1. aqueous equilibrium [SiO(OH)3]⁻ + C2H4O2 ⇌ [Si(C2H3O2)(OH)4]⁻, ligand, in any protonation state: acetate: PBE0-D3(BJ)/SMD//B3LYP-D4 with no outer waters (remark: not checked against measurements, and ωB97M-V/SMD's mean absolute error on binding constants is 8.1 log units) logarithm of the equilibrium constant (log_10 K) at 25 °C 0.9
2. the aqueous equilibrium [AsO2(OH)2]⁻ + C6H6O2 ⇌ [As(C6H4O2)(OH)4]⁻, ligand, in any protonation state: catecholate: ωB97M-V/SMD//B3LYP-D4 with 12 explicit outer waters plus a DLPNO-CCSD(T) correction found without them (remark: not checked against measurements, and ωB97M-V/SMD's mean absolute error on binding constants is 1.8 log units) logarithm of the equilibrium constant (log_10 K) at 25 °C -8.2
3. aqueous-phase ligand substitution step [Hf(OH)6]²⁻ + C2H4O2 ⇄ [Hf(C2H3O2)(OH)5]²⁻ + H2O, ligand, in any protonation state: acetate: ωB97M-V/SMD//B3LYP-D4 with no outer waters (remark: not checked against measurements, and ωB97M-V/SMD's mean absolute error on binding constants is 8.1 log units) logarithm of the equilibrium constant (log_10 K) at 25 °C 5.9, standard molar Gibbs energy of reaction at 25 °C -33.9 kJ mol⁻¹
4. the aqueous equilibrium [MoO2F(OH)(H2O)2] + HF ⇌ [MoO2F2(H2O)2] + H2O: ωB97M-V/SMD//B3LYP-D4 with 12 explicit outer waters plus a DLPNO-CCSD(T) correction found without them (remark: not checked against measurements, and ωB97M-V/SMD's mean absolute error on binding constants is 1.8 log units) logarithm of the equilibrium constant (log_10 K) at 25 °C 2.2
5. [Ti(OH)4(H2O)2](aq) + C4H6O4 ⇌ [Ti(C4H5O4)(OH)3(H2O)](aq) + 2 H2O, ligand, in any protonation state: succinate: DLPNO-CCSD(T)/CBS//B3LYP-D4 plus ωB97M-V/SMD solvation with no outer waters (remark: not checked against measurements, and ωB97M-V/SMD's mean absolute error on binding constants is 8.1 log units) logarithm of the equilibrium constant (log_10 K) at 25 °C 6.4
6. H⁺-consuming reaction of aqueous [SbCl(OH)5]⁻ with Cl⁻ yielding [SbCl2(OH)4]⁻ + H2O: PBE0-D3(BJ)/SMD//B3LYP-D4 with no outer waters and a literature proton hydration energy (remark: not checked against measurements, and ωB97M-V/SMD's mean absolute error on binding constants is 8.1 log units) logarithm of the equilibrium constant (log_10 K) at 25 °C 8.6
7. [WO2F2(OH)(H2O)]⁻ + HF = [WO2F3(H2O)]⁻ + H2O (aqueous): LC-ωPBE-D3(BJ)/SMD//B3LYP-D4 with no outer waters (remark: not checked against measurements, and ωB97M-V/SMD's mean absolute error on binding constants is 8.1 log units) logarithm of the equilibrium constant (log_10 K) at 25 °C 6.9
8. conversion of [RuO(HO2)(O2)(OH)(H2O)] to [RuO(HO2)2(O2)(H2O)] in water with uptake of H2O2 and release of H2O, ligand, in any protonation state: peroxide: ωB97M-V/SMD//B3LYP-D4 with no outer waters (remark: not checked against measurements, and ωB97M-V/SMD's mean absolute error on binding constants is 8.1 log units; a ligand is largely a radical, so the oxidation state is only formal) logarithm of the equilibrium constant (log_10 K) at 25 °C 0.7, standard molar Gibbs energy of reaction at 25 °C -4.2 kJ mol⁻¹
9. aqueous equilibrium [Hf(OH)2(H2O)6]²⁺ + NO3⁻ + H⁺ ⇌ [Hf(NO3)(OH)(H2O)5]²⁺ + 2 H2O, ligand, in any protonation state: nitrate: PBE0-D3(BJ)/SMD//B3LYP-D4 with 12 explicit outer waters (remark: not checked against measurements, and ωB97M-V/SMD's mean absolute error on binding constants is 1.8 log units) logarithm of the equilibrium constant (log_10 K) at 25 °C 3.8
10. substitution equilibrium [Ge(OH)6]²⁻ + H3PO4 ⇄ [Ge(HPO4)(OH)4]²⁻ + 2 H2O in aqueous medium, ligand, in any protonation state: phosphate: r2SCAN-D4/SMD//B3LYP-D4 with no outer waters (remark: not checked against measurements, and ωB97M-V/SMD's mean absolute error on binding constants is 8.1 log units) logarithm of the equilibrium constant (log_10 K) at 25 °C 22.8
11. aqueous equilibrium [Sb(OH)3] + NO3⁻ + H2O + H⁺ ⇌ [Sb(NO3)(OH)2(H2O)2], ligand, in any protonation state: nitrate: ωB97M-V/C-PCM//B3LYP-D4 with no outer waters and a literature proton hydration energy (remark: not checked against measurements, and ωB97M-V/SMD's mean absolute error on binding constants is 8.1 log units) logarithm of the equilibrium constant (log_10 K) at 25 °C -4.8
12. aqueous equilibrium [MoO3Cl]⁻ + Cl⁻ + H2O + H⁺ ⇌ [MoO2Cl2(OH)(H2O)]⁻: PBE0-D3(BJ)/SMD//B3LYP-D4 with no outer waters and a literature proton hydration energy (remark: not checked against measurements, and ωB97M-V/SMD's mean absolute error on binding constants is 8.1 log units) logarithm of the equilibrium constant (log_10 K) at 25 °C 1.4
13. aqueous-phase ligand substitution step [Ge(HO2)2(OH)4]²⁻ + H2O2 ⇄ [Ge(HO2)3(OH)3]²⁻ + H2O, ligand, in any protonation state: peroxide: r2SCAN-D4/SMD//B3LYP-D4 with no outer waters (remark: not checked against measurements, and ωB97M-V/SMD's mean absolute error on binding constants is 8.1 log units) logarithm of the equilibrium constant (log_10 K) at 25 °C 1.8
14. conversion of [MoO2(OH)2(H2O)] to [MoO2(O2)(H2O)2] in water with uptake of H2O2 and release of H2O, ligand, in any protonation state: peroxide: ωB97M-V/SMD//B3LYP-D4 with 12 explicit outer waters plus a DLPNO-CCSD(T) correction found without them (remark: not checked against measurements, and ωB97M-V/SMD's mean absolute error on binding constants is 1.8 log units) logarithm of the equilibrium constant (log_10 K) at 25 °C 8.2
15. the aqueous equilibrium [Zr(OH)4(H2O)2] + C2F3O2⁻ + H⁺ ⇌ [Zr(C2F3O2)(OH)3(H2O)2] + H2O, ligand, in any protonation state: trifluoroacetate: r2SCAN-D4/SMD//B3LYP-D4 with no outer waters and a literature proton hydration energy (remark: not checked against measurements, and ωB97M-V/SMD's mean absolute error on binding constants is 8.1 log units) logarithm of the equilibrium constant (log_10 K) at 25 °C 7.6
16. aqueous equilibrium [SbCl(OH)2] + Cl⁻ + H⁺ ⇌ [SbCl2(OH)(H2O)]: r2SCAN-D4/SMD//B3LYP-D4 with no outer waters and a literature proton hydration energy (remark: not checked against measurements, and ωB97M-V/SMD's mean absolute error on binding constants is 8.1 log units) logarithm of the equilibrium constant (log_10 K) at 25 °C 7.8
17. [SiO(OH)3]⁻ + C3H4O4 = [Si(C3H2O4)(OH)3]⁻ + H2O (aqueous), ligand, in any protonation state: malonate: r2SCAN-D4/SMD//B3LYP-D4 with no outer waters (remark: not checked against measurements, and ωB97M-V/SMD's mean absolute error on binding constants is 8.1 log units) logarithm of the equilibrium constant (log_10 K) at 25 °C 6.5
18. the aqueous equilibrium [B(OH)3] + C3H4O4 ⇌ [B(C3H3O4)(OH)2(H2O)], ligand, in any protonation state: malonate: PBE0-D3(BJ)/SMD//B3LYP-D4 with 12 explicit outer waters (remark: not checked against measurements, and ωB97M-V/SMD's mean absolute error on binding constants is 1.8 log units) logarithm of the equilibrium constant (log_10 K) at 25 °C -4.4
19. aqueous-phase ligand substitution step [WO2F3(OH)]²⁻ + HF ⇄ [WO2F4]²⁻ + H2O: ωB97M-V/SMD//B3LYP-D4 with no outer waters (remark: not checked against measurements, and ωB97M-V/SMD's mean absolute error on binding constants is 8.1 log units) logarithm of the equilibrium constant (log_10 K) at 25 °C 8.1, standard molar Gibbs energy of reaction at 25 °C -46.1 kJ mol⁻¹
20. the aqueous equilibrium [TaF5(OH)]⁻ + HF ⇌ [TaF6]⁻ + H2O: r2SCAN-D4/SMD//B3LYP-D4 with 12 explicit outer waters (remark: not checked against measurements, and ωB97M-V/SMD's mean absolute error on binding constants is 1.8 log units) logarithm of the equilibrium constant (log_10 K) at 25 °C -0.4
21. the aqueous equilibrium [MoO2(OH)2(H2O)] + C2H4O3 ⇌ [MoO2(C2H3O3)(OH)(H2O)] + H2O, ligand, in any protonation state: glycolate: ωB97M-V/SMD//B3LYP-D4 with 12 explicit outer waters (remark: not checked against measurements, and ωB97M-V/SMD's mean absolute error on binding constants is 1.8 log units) logarithm of the equilibrium constant (log_10 K) at 25 °C 6.8, standard molar Gibbs energy of reaction at 25 °C -39.0 kJ mol⁻¹
22. conversion of [Zr(OH)4(H2O)2] to [Zr(C2O4)(OH)2(H2O)3] in water with uptake of C2H2O4 and release of H2O, ligand, in any protonation state: oxalate: ωB97M-V/SMD//B3LYP-D4 with 12 explicit outer waters plus a DLPNO-CCSD(T) correction found without them (remark: not checked against measurements, and ωB97M-V/SMD's mean absolute error on binding constants is 1.8 log units) logarithm of the equilibrium constant (log_10 K) at 25 °C 16.3
23. the aqueous equilibrium [Hf(OH)4(H2O)2] + Br⁻ + H⁺ ⇌ [HfBr(OH)3(H2O)2] + H2O: ωB97M-V/SMD//B3LYP-D4 with no outer waters and a literature proton hydration energy (remark: not checked against measurements, and ωB97M-V/SMD's mean absolute error on binding constants is 8.1 log units) logarithm of the equilibrium constant (log_10 K) at 25 °C 5.5, standard molar Gibbs energy of reaction at 25 °C -31.5 kJ mol⁻¹
24. solution-phase equilibrium C5H8O2 + [Zr(OH)2(H2O)6]²⁺ ⇌ [Zr(C5H7O2)(OH)(H2O)4]²⁺ + 3 H2O (solvent: water), ligand, in any protonation state: acetylacetonate: ωB97M-V/C-PCM//B3LYP-D4 with no outer waters (remark: not checked against measurements, and ωB97M-V/SMD's mean absolute error on binding constants is 8.1 log units) logarithm of the equilibrium constant (log_10 K) at 25 °C 9.6
25. conversion of [Si(C2H4NO2)(OH)3] to [Si(C2H4NO2)2(OH)2] in water with uptake of C2H5NO2 and release of H2O, ligand, in any protonation state: glycinate: ωB97M-V/SMD//B3LYP-D4 with no outer waters (remark: not checked against measurements, and ωB97M-V/SMD's mean absolute error on binding constants is 8.1 log units) logarithm of the equilibrium constant (log_10 K) at 25 °C 1.5, standard molar Gibbs energy of reaction at 25 °C -8.4 kJ mol⁻¹
26. the aqueous equilibrium [TaO(OH)3(H2O)2] + Br⁻ + H⁺ ⇌ [TaBr(OH)4(H2O)] + H2O: DLPNO-CCSD(T)/CBS//B3LYP-D4 plus ωB97M-V/SMD solvation with no outer waters and a literature proton hydration energy (remark: not checked against measurements, and ωB97M-V/SMD's mean absolute error on binding constants is 8.1 log units) logarithm of the equilibrium constant (log_10 K) at 25 °C 2.1
27. [VOF3(OH)(H2O)]⁻ + HF = [VOF4(H2O)]⁻ + H2O (aqueous): ωB97M-V/SMD//B3LYP-D4 with 12 explicit outer waters plus a DLPNO-CCSD(T) correction found without them (remark: not checked against measurements, and ωB97M-V/SMD's mean absolute error on binding constants is 1.8 log units) logarithm of the equilibrium constant (log_10 K) at 25 °C 3.4
28. [MoOF3(OH)(H2O)]⁻ + HF = [MoOF4(H2O)]⁻ + H2O (aqueous): ωB97M-V/SMD//B3LYP-D4 with 12 explicit outer waters (remark: not checked against measurements, and ωB97M-V/SMD's mean absolute error on binding constants is 1.8 log units) logarithm of the equilibrium constant (log_10 K) at 25 °C 5.2, standard molar Gibbs energy of reaction at 25 °C -29.6 kJ mol⁻¹
29. the aqueous equilibrium [MoOCl(OH)3(H2O)]⁻ + Cl⁻ + H⁺ ⇌ [MoOCl2(OH)2(H2O)]⁻ + H2O: PBE0-D3(BJ)/SMD//B3LYP-D4 with 12 explicit outer waters (remark: not checked against measurements, and ωB97M-V/SMD's mean absolute error on binding constants is 1.8 log units) logarithm of the equilibrium constant (log_10 K) at 25 °C -1.5
30. the aqueous equilibrium [Hf(OH)2(H2O)6]²⁺ + C3H4O4 ⇌ [Hf(C3H2O4)(H2O)6]²⁺ + 2 H2O, ligand, in any protonation state: malonate: PBE0-D3(BJ)/SMD//B3LYP-D4 with 12 explicit outer waters (remark: not checked against measurements, and ωB97M-V/SMD's mean absolute error on binding constants is 1.8 log units) logarithm of the equilibrium constant (log_10 K) at 25 °C 11.2
31. [B(OH)4]⁻ + H4SiO4 = [B(H3SiO4)(OH)3]⁻ + H2O (aqueous), ligand, in any protonation state: silicate: ωB97M-V/SMD//B3LYP-D4 with 12 explicit outer waters (remark: not checked against measurements, and ωB97M-V/SMD's mean absolute error on binding constants is 1.8 log units) logarithm of the equilibrium constant (log_10 K) at 25 °C 1.2, standard molar Gibbs energy of reaction at 25 °C -6.9 kJ mol⁻¹
32. [Zr(C2H3O2)(OH)3(H2O)2](aq) + C2H4O2 ⇌ [Zr(C2H3O2)2(OH)2(H2O)](aq) + 2 H2O, ligand, in any protonation state: acetate: ωB97M-V/SMD//B3LYP-D4 with 12 explicit outer waters plus a DLPNO-CCSD(T) correction found without them (remark: not checked against measurements, and ωB97M-V/SMD's mean absolute error on binding constants is 1.8 log units) logarithm of the equilibrium constant (log_10 K) at 25 °C 3.7